Computed values

[MACE-MPA-0 (machine-learned potential)] FePt3Co12 (#123): bulk modulus B0 = 201 GPa
[DFT-PBEsol] Sc3GaSe3S3 (#146), lattice fixed to that of Sc3InSe3S3: calculated minimum direct band gap = 1.299 eV
[DFT-HSE06] VNiSi (#189) (remark: not the ground state): average volume per atom = 12.2 Å³ per atom
[DFT-r2SCAN] K5BiO5 (#12): CBM effective mass = 0.54 m0
[rev-vdW-DF2] ZrTaNbMoS8 (#8): electronic density of states near the Fermi level (within about 0.4 eV) = 0.544 states/eV per atom
[SOGGA11] Ga2NP (#31): average volume per atom = 15.4 Å³ per atom
[DFT-r2SCAN] Cu2Al3 (#164), uniaxial strain ∥ [1-100]: +1.6%: electronic density of states near the Fermi level (within about 0.2 eV) = 0.224 states/eV per atom, energy difference ΔE with respect to the unstrained lattice = 1.540 meV per atom, longitudinal stress in uniaxial tension (+) or compression (−) = 2.206 GPa
[CHGNet 0.3.0 (machine-learned potential)] paramelaconite (Cu4O3), -1.6% equibiaxial strain in (110): energy difference ΔE with respect to the unstrained lattice = 1.193 meV per atom, mean in-plane normal stress in the tension-positive convention = -0.967 GPa
[DFT-r2SCAN] Sb2InSn (#123), -1% equibiaxial strain in (001): (001) out-of-plane strain = 0.295 %
[DD-r²SCANH] GdAgOTe (#129): net spin moment = 1.75 μ_B/atom
[HSE06+D3(BJ)] W2NbS2Se2Te2 (#156) (remark: doubtful: it includes the strain energy of another functional's geometry): enthalpy of formation = -0.61 eV atom⁻¹
[DFT-r2SCAN] Nb2CoIr (Pmn21), -4.5% biaxial strain in the (010) plane, other dimensions held: average nearest-neighbor distance = 2.492 Å, shortest Ir nearest-neighbour distance = 2.532 Å, first-shell Ir bond distance (max.) = 3.438 Å
[SCAN] Ca3RhO6 (#225): average volume per atom = 13.2 Å³ per atom
[MVS] PbInN (#129): electronic density of states near the Fermi level (within about 0.2 eV) = 0.273 states/eV per atom
[DFT-HSE06] Ca2TaO4 (#139): calculated electronic band gap = 0.00 eV
[SevenNet-0 (machine-learned potential)] LiBa2PtO6 (#123): stiffness matrix element C44 = 26.79 GPa, ν (Hill average) = 0.367, longitudinal wave speed cL in a polycrystal = 4.382 km s⁻¹, S-wave velocity of the polycrystalline material = 2.009 km s⁻¹, elastic-constant Debye temperature TD = 280.8 K